When Cu2Pt3Fe (space group P4/mmm, tetragonal) is calculated with SOGGA, the formation energy is -0.12 eV/atom.
When TiVIr6 (space group P-6m2) is calculated with DFT (r2SCAN), the bulk modulus is 331 GPa.
We ran DFT (PBEsol) on Mn2BeMgTe4 (space group Cm, monoclinic) (+4.5% uniaxial strain parallel to [010]) and found that its longest distance from Mg to its first shell of neighbours is 2.795 Å and its mean transverse strain is -1.507 %.
We ran DFT (r2SCAN) on Hf2ZrNi4Ge2Si2 (space group Immm) and found that its bulk modulus is 178 GPa.
When Ba2SrCaSe3S (space group P1) is calculated with N12 (remark: doubtful: it includes the strain energy of another functional's geometry), the energy relative to the Pm order is 2.566 meV/atom.
When ReUB4 (space group Cmmm, orthorhombic) is calculated with DFT (r2SCAN), the volume is 10.2 Å³/atom.
We ran MACE-MPA-0 (machine-learned potential) on Ti4CuNi (space group P4/mmm) (at 4 GPa) and found that its volume is 14.7 Å³/atom.
When LaH2Cl (space group R-3m, rhombohedral) is calculated with rev-vdW-DF2, the hole mass (harmonic mean over directions) is 0.531 m_e, the shear modulus (Hill average) is 20.49 GPa, the Young's modulus (Hill average) is 51.25 GPa, the elastic constant C11 is 114.8 GPa and the elastic constant C12 is 32.95 GPa.
When W7Ta (space group Cmmm, orthorhombic) is calculated with DFT (PBEsol), the transverse speed of sound in a polycrystal is 2.796 km/s and the elastic Debye temperature is 369.6 K.
We ran HSE06+D3(BJ) on Ti2Sn3S4Se6 (space group P3m1) (on the lattice of Hf2Sn3S4Se6) and found that its theoretical band gap is 0.64 eV.
We ran DFT (r2SCAN) on IrMn3 (space group I4/mmm, tetragonal) (under biaxial strain of +1.2% in the (001) plane) (remark: doubtful) and found that its magnetic moment is 0.44 μB/atom.
We ran PET-OMAD-S (machine-learned potential) on ScCsS2 (space group P6_3/mmc, hexagonal) (at 0.5 GPa) and found that its volume is 24.5 Å³/atom.
When Fe8Zr2SiGe3 (space group Amm2, orthorhombic) (in the ferromagnetic phase) is calculated with hybrid DFT (HSE06), the magnetic moment is 1.60 μB/atom.
When CuAgS (space group Cmcm, orthorhombic) (under biaxial strain of -3% in the (001) plane) is calculated with DFT (PBEsol) (remark: without LO-TO splitting), the highest zone-center phonon is 346 cm-1.
We ran DFT (PBEsol) on Ga2ZnCu2S5 (space group Cm, monoclinic) and found that its hole mass (harmonic mean over directions) is 0.666 m_e.
We ran DFT (PBEsol) on AuCaF5 (space group P-1, triclinic) (remark: without LO-TO splitting) and found that its highest zone-center phonon is 598 cm-1.